{"formula": "Cu2V2O7 (copper(II) pyrovanadate)", "sg": "C2/m, No. 12", "xc": "PBE+U", "calculated smallest direct gap [eV]": 1.878}
{"formula": "Hg2ZnSTe2", "sg": "Imm2", "xc": "SevenNet-0 (machine-learned potential)", "lowest optical phonon at the zone centre (negative if imaginary) [cm⁻¹]": 11.20}
{"formula": "C1 Hf2 N4 Ti3", "sg": "R3m, No. 160", "case": "+2.25% shear strain between [0001] and [1-100]", "xc": "revTPSS", "calculated band gap [eV]": 0.00}
{"formula": "Ga2 La1 O6 Sc1", "sg": "P4/mmm, No. 123", "case": "on the lattice of LaYGa2O6", "xc": "DFT-PBE", "remark": "doubtful", "hole mass (harmonic mean over directions) [m_e]": 0.993}